DFT results

Hf2N [P-3m1]
functional: r²SCAN
E_form: -1.36 eV atom⁻¹

Ag7BiCu8Al16S32 [Cmm2]
functional: r²SCAN
E_form: -0.86 eV atom⁻¹

NaZr3N4 [R-3m]
functional: r²SCAN
E_form: -1.67 eV atom⁻¹

Li4Ge [I4/m]
functional: r2SCAN+rVV10
E_form: -0.32 eV atom⁻¹

LiSr2Zn2As3 [P63/mmc]
functional: r2SCAN+rVV10
E_form: -0.95 eV atom⁻¹

(NO2)7Pd(NO)(PF6)8 [Pm]
functional: HSE06+D3
E_form: -1.88 eV atom⁻¹

Cs3NaW2S8 [P-3m1]
functional: r²SCAN
E_form: -1.16 eV atom⁻¹

Zr8Ti15GeO47 [P1]
functional: r²SCAN
E_form: -3.38 eV atom⁻¹